Calculated properties

Crystal, System, Functional, Remark, Result
P on Ru's site in amorphous Ru80P20, mean over sites, PBEsol on r2SCAN geometries, not checked against measurements; a learned potential made the glass, E_sub (vs. bulk P and bulk Ru) -0.97 eV
amorphous Ga2O3, "Ga atom (with a share of the trapped electrons; neighbours O at 1.87, 1.88 and 1.91 Å; nearest metal Ga at 2.50 Å; 1.5 Å from the defect) at an O vacancy (charge 0; the missing O was bonded to 3 Ga; nearest metals Ga at 1.5 Å, Ga at 1.6 Å, Ga at 2.1 Å, Ga at 3.2 Å and Ga at 3.4 Å)", r²SCAN, not checked against measurements; a learned potential made the glass; with the core hole its sign may differ, "initial-state gallium 1s core-electron binding energy minus its mean value in the film without defects -0.12 eV; Ga 1s binding energy shift in the initial-state approximation, relative to the same atom without the defect 0.20 eV"
polar orthorhombic (Pca21) Hf0.5Zr0.5O2 with Ca on 6.25% of the cation sites and compensating vacancies on 3.12% of the O sites, "(111) film at +2% biaxial strain, one quasi-random Hf15Zr15Ca2O62 cell, uniform polarization reversal with oxygen crossing the cation planes, through Pbcm", LDA, not checked against measurements, "ferroelectric switching barrier 151.7 meV per formula unit; ΔE between final and initial polarization states, E_final − E_initial, with dopants kept on their original sites 0.2 meV per formula unit; spontaneous polarisation along c, taken as half the switched charge 67.3 μC cm⁻²"
the aqueous oxidation of the Ga-P bond of Ga(OH)2(H2O)-PH2 (a cluster model of GaP) by HO2⁻, "3 further explicit waters, etchant at 1 mol/L, multistep oxidation", ωB97M-V/C-PCM//B3LYP-D4, "this method missed its lab check; probably too high, as this functional overestimates saddles with a long O-O bond; the metal has fewer neighbors than in many solids, so may react far more easily than its film; the metal may hold too few waters; ωB97M-V's barriers on metals are below measured ones", "log₁₀(k_TST/s⁻¹) per bond (25 °C, [etchant] = 1 M) -8.7"
amorphous HfO2 with 6.7 F per nm², "surface F atom (bonded to Hf; accepting an H bond from Br; 1.5 Å below the adsorbate-free surface's top heavy atom) beside intact adsorbed HBr, coverage 0.84 per nm²", r2SCAN+rVV10, "one small patch, and a learned potential made the glass; the surface is metastable, as it has a lower form; at best metastable, as a reacted form is lower; a bond of the surface opens", bond distance R(F–Hf) 2.04 Å; H···acceptor distance of the hydrogen bond accepted from Br 1.30 Å
AlN constrained to the flat-layered hexagonal structure and containing 6.25% Mg on a cation basis plus compensating V_N on 2.08% of the N sublattice, "zero external stress, random alloy modelled by one Al45Mg3N47 SQS", r2SCAN+rVV10, not checked against measurements, "energy difference from the wurtzite phase, E − E_wurtzite 153.3 meV per formula unit"
near-interface Si dangling bond with three N back-bonds at Si3N4 on both polar faces of Al0.25Ga0.75N, "1.0 Å into the amorphous Si3N4 from interface 2, the N face, (000-1), of Al0.25Ga0.75N against Si3N4, total charge 0, reaction: Si-H + H2O → Si-OH + H2", HSE06, one path at one site in one model; not checked against measurements, "E_rel of the initial state (ref. charge-neutral passivated site alone and free H2O) 0.10 eV; E(TS) w.r.t. isolated passivated site (q = 0) + gas-phase H2O 1.87 eV; E_final − [E(isolated neutral passivated site) + E(H2O, gas)] 0.42 eV"
Al(CH3CH(CH2)CH3)Cl on the Al-terminated NiAl(100) surface, -, rev-vdW-DF2, -, shortest bond from adsorbate Al to surface Al 2.61 Å; shortest Cl–Al bond length between adsorbate and surface 2.32 Å; d(Al–C) in the adsorbate 1.99 Å; length of the longest C-C bond within the adsorbed species 1.54 Å; d(Al–Cl) in the adsorbate 2.42 Å
the reaction OH* → H* + O* on Si/Ti-terminated Ti5Si3(0001), -, rev-vdW-DF2, this method missed its lab check; the program warned about an electronic state, "forward barrier Ea,fwd, referenced to the adsorbed reactant 0.51 eV"
elemental silver (Ag), "substitutional Ga dopant adjacent to the vacancy, lowest-energy structure on the migration pathway", r²SCAN, the same calculation in PBEsol missed its lab check, relaxation volume ΔV_rel -7.2 Å3
Si3H8* → SiH3SiH2SiH2* + H* step on Si-terminated NiSi2(111) at a CH2CHCH2 precoverage of 5.2 nm⁻², supercell area of 1.15 nm², RPBE//rev-vdW-DF2, "the surface itself rearranges; the layer has a lower arrangement that the search missed; the search may have missed a lower arrangement of the layer; the barrier may be too low, as DFT didn't follow the whole path", reverse activation barrier from the separately adsorbed products 2.57 eV
SiH2I2 adsorbate on a bare hexagonal La2O3(0001) slab, "molecular adsorption, coverage 0.83 nm⁻²", r2SCAN+rVV10 in VASP, "not checked against measurements; at best metastable, as a reacted form is lower in r2SCAN+rVV10", adsorbate binding energy Eb (more negative = stronger binding) -1.42 eV